Computed values

DD-PBE0 predicts that Cs2PSe5 [P-1] has a calculated maximum gap around the Fermi energy of 2.820 eV and a calculated energy gap between occupied and unoccupied states of 2.820 eV.

HSE06 gives Zr2TaWC4 [P2/m] a DOS near E_F (about ±0.4 eV) of 0.249 states/eV per atom.

HSE06 predicts that the (11-20) facet of Ca2SnTe3 [P-3m1] (film thickness 13.4 Å) has a γ_surf of 0.47 J m-2.

DD-r²SCANH predicts that a sulfur-on-selenium substitution (next to 1 Cu and 2 In) in CuIn4AlSe8 [P-42m] (site fraction 1/16) has a calculated maximum gap around the Fermi energy of 1.409 eV and a calculated energy gap between occupied and unoccupied states of 1.409 eV.

HSE06 gives the (10-10) facet of SrAu2Cu [R-3m] (film thickness 3.8 Å) (remark: doubtful) a DOS near E_F (about ±0.2 eV) of 0.477 states/eV per atom.

HSEsol gives the (11-20) facet of Ni2AgIn2 [P3m1] (film thickness 6.4 Å) a calculated band gap of 0.00 eV.

HSE06 predicts that the (100) facet of layered perovskite distrontium ruthenate [I4/mmm] (film thickness 9.6 Å) has a calculated band gap of 0.00 eV.

r²SCAN+SOC predicts that TaWMoP3 [Pmm2] has a DOS near E_F (about ±0.4 eV) of 0.349 states/eV per atom.